Simulation summary

Ti4TaRu5 in No. 123, (110)-oriented surface, t_film = 8.7 Å
functional: DFT-HSE06
remark: doubtful: it includes the strain energy of another functional's geometry
surface energy: 2.83 J/m2

Ti2MnF9 in No. 164
functional: DFT-PBEsol
density of states within about 0.4 eV of the Fermi level: 0.432 states/eV per atom
spin polarisation near the Fermi level: 72.42 %
shear modulus (Hill average): 33.97 GPa
Young's modulus (Hill average): 90.55 GPa
elastic constant C11: 134.3 GPa
elastic constant C12: 55.66 GPa

SrNiAl2 in No. 63, thallium-for-aluminum substitution, site fraction 1/16
functional: DFT-PBEsol
density of states within about 0.4 eV of the Fermi level: 0.518 states/eV per atom

Ag3Zn3In in No. 176, (0001)-oriented surface, t_film = 11.6 Å
functional: DFT-HSE06
theoretical band gap: 0.00 eV

Ba2IrPdIn4 in Amm2, (010) surface, 9.0 Å film
functional: DFT (LDA)
work function: 3.14 eV

MgSnPAs in No. 9, (010)-oriented surface, t_film = 4.2 Å
functional: optPBE-vdW
electron affinity: 4.26 eV

Ti3AuAl2 in No. 123, neutral hydrogen interstitial defect, relative to the pure elements, supercell of 24 atoms
functional: DFT-PBEsol
defect formation energy: -0.29 eV

VPd6CuAu in No. 8
functional: DFT-HSE06
remark: doubtful: it includes the strain energy of another functional's geometry
energy of mixing from VPd6Au2 and VPd6Cu2 in the C2/m structure: -29.10 meV/atom